[r2SCAN] CsAlF4 (space group I4/mcm): hole effective mass mh* in the (001) plane = 17 mₑ, hole effective mass along the c axis = 39 mₑ
[r2SCAN] Ca3Si2Sr (space group Pmc21): hole effective mass along the c axis = 0.30 mₑ, effective mass of holes in the a direction = 1.9 mₑ, hole effective mass along [010] = 3.6 mₑ
[r²SCAN+rVV10] C17H18BrO2P (space group P-1): hole effective mass at 12° from the c axis = 7.7 mₑ, m* of holes at 9° from the normal to (100) = 15 mₑ
[r²SCAN+U] CaMo3(BO3)4 (space group C2): hole eff. mass (2° from a) = 4.0 mₑ, hole effective mass along [010] = 5.0 mₑ, hole effective mass mh* at 2° from the (001) normal = 14 mₑ